Simulation summary

HSE06 predicts that near-interface trivalent silicon (two Si back bonds, one O back bond), SiO₂ on Si(001) (1.2 Å into the Si from interface 1, total charge 0, reaction: Si-H → bare Si + H on a nearby anion) (remark: one path at one site in one model; the products have a lower arrangement; this method missed its lab check) has a barrier height for the reverse reaction of 0.40 eV and an energy difference between final and initial states, E_f − Ei of 2.68 eV.
r2SCAN+rVV10 gives the reaction In-O-H* + SiMe3(NMe2) → In-O-SiMe3* + HNMe2 (next cycle's ligand exchange; following O-H* + InMe3 → O-InMe2* + CH4 and then O-InMe2* + H2O → O-InMe(OH)* + CH4 and then O-InMe(OH)* + H2O → O-In(OH)2* + CH4; the grafted In is bonded to one O and one OH of the surface) on low-cristobalite SiO₂(101) carrying 4.9 single (Q³) SiOH groups per 100 Å² (1.63 nm² cell) (remark: this method missed its lab check on barriers; a higher saddle may lie on the way; a lower path may exist; the saddle covers only a later part of the step; the saddle covers only part of the step; the starting surface has a lower form) a reverse activation energy relative to the adsorbed products of 1.39 eV.